the VCl4 + H2O2 → V(OOH)Cl3 + HCl TS (protolysis, gas phase) (on the doublet potential energy surface) was studied in ωB97X-D3(BJ), where its breaking vanadium–chlorine bond distance equals 2.54 Å, its MBO(V–Cl) for the breaking bond equals 0.58, its breaking hydrogen–oxygen bond distance equals 1.26 Å, its MBO(H–O) for the breaking bond equals 0.38, its distance between the V and O atoms of the bond being made equals 1.99 Å and its Mayer bond order of the forming V-O bond equals 0.95.
Within ωB97X-D3(BJ), gaseous VCl3(NiPr2)⁻ (triplet, anion of: trichloro(diisopropylamido)vanadium) is found to have a V(center)–Cl(ligand) distance of 2.285 Å, a distance between V and N of 1.846 Å, a smallest angle between two V–Cl bonds at the same V atom of 107 °, a maximum Cl-V-Cl angle of 116 °, a narrowest Cl–V–N angle of 108 ° and a largest Cl–V–N bond angle of 110 °.